First-principles data

V2MoSe6 (P1, #1), chemically ordered, P1; LDA; density of states within about 0.4 eV of the Fermi energy 0.499 states/eV per atom
TaWCr2C4 (C2/m, #12); PET-OMat-S (machine-learned potential); bulk modulus K 243 GPa
Cu5Hg2Al (I4/mmm); HSE06; E_f -0.04 eV atom⁻¹
CsAgCdSe2 (I-4m2, #119), at the lattice parameters of CsAgCdTe2; HSE06; mean NN distance 3.055 Å; average distance from the Se site to its 4 nearest neighbors 2.790 Å